1. Cs2Rb2OAt2 (I4/mmm), (100)-oriented surface, 5.7 Å thin film: HSE06 theoretical Eg^dir 2.300 eV
2. NbNi5 (F-43m), neutral Ni-site vacancy (6-fold site), 24-site supercell: PBEsol average DOS within approximately ±0.4 eV of the Fermi level 1.137 states/eV per atom
3. Ti3Ru (Fm-3m), (110)-oriented surface, 4.4 Å thin film: BEEF-vdW average DOS within approximately ±0.2 eV of the Fermi level 1.483 states/eV per atom, spin polarisation of the electronic states near the Fermi level 12.39 %, maximum spin magnetic moment on a single atom 0.934 μB
4. TiPd3 (I4/mmm), neutral Pd vacancy (site 1 of 2), 32-atom cell, Pd-rich: r2SCAN+SOC (remark: doubtful: it includes the strain energy of another functional's geometry) ΔEf 1.7 eV